crystal, space group, system, theory, density of states N(E) averaged over approximately EF ± 0.2 eV [states/eV per atom]
In4AlN3Sb2, Cm, -, r2SCAN meta-GGA, 0.226
MoSnS4, Cmmm, at 1 GPa, r2SCAN meta-GGA, 0.478